Simulation summary

We ran r2SCAN on r2SCAN+rVV10 geometries on a C atom (in CH2; bonded to 2 H, and to F and Al of the surface) of reacted CH2 (turned into CH2F (with F from the slab, on Al)) on fluorinated α-Al2O3(0001), with 15.3 bridging F per nm² (coverage 0.73 per nm²) (remark: other products may be lower) and found that its ground-state Bader charge of C is -0.26 e, its QTAIM charge of C in the presence of the core hole, including the hole's charge is -0.75 e and its ΔN_Bader of the adsorbate (core-hole state minus ground state, overestimates charge transfer) is 0.61.
We ran r2SCAN on r2SCAN+rVV10 geometries on a C atom (in C2CoNO3; bonded to O and Co; one of 2 alike) of the adsorbed product of the step Co(CO)3(NO) → Co(CO)2(NO)* + CO on hydroxylated (-111) face of monoclinic-phase HfO2 bearing 2.3 terminal and 2.3 bridging OH groups per square nanometer (at a coverage of 0.76/nm²) (remark: the product may have lower forms) and found that its ground-state Bader charge of C is 0.91 e.